Computed values

At the MS-PBEl level, Fe substituting for Al (site 4 of 5) in Pt3NiAl5 (space group P3m1) (1 in 20) (remark: doubtful: it includes the strain energy of another functional's geometry) shows a substitution energy of 1.9 eV. According to r²SCAN, a silicon-for-zinc substitution in Cu2ZnSnS4 (space group I-4, tetragonal) (1 in 4) (remark: doubtful) has a substitution energy of 2.6 eV. At the rMS-RPBEl level, a mercury-for-silver substitution in PtAgF4 (space group Fmmm, orthorhombic) (1 in 4) (remark: doubtful: it includes the strain energy of another functional's geometry) shows a substitution energy of -0.4 eV. At the HSE level, a germanium-for-silicon substitution in HfSn2SiO8 (space group I-4m2, tetragonal) (1 in 4) (remark: doubtful: it includes the strain energy of another functional's geometry) shows a substitution energy of 3.5 eV. At the HSE level, Ce substituting for W in scheelite-type BaWO4 (space group I41/a) (1 in 4) shows a substitution energy of 3.1 eV. At the r2SCAN+rVV10 level, a potassium-for-barium substitution in BaPbSn2O6 (space group Pmm2, orthorhombic) (1 in 4) shows a substitution energy of 4.9 eV. At the GGA-PBEsol level, Pt substituting for Ir in Ir4InSe8 (space group I-4m2) (1 in 8) shows a substitution energy of -0.5 eV. According to revTPSS, Hg substituting for Ag in Rb2AgFeF6 (space group Fm-3m) (1 in 4) (remark: not the ground state; doubtful: it includes the strain energy of another functional's geometry) has a substitution energy of 0.5 eV.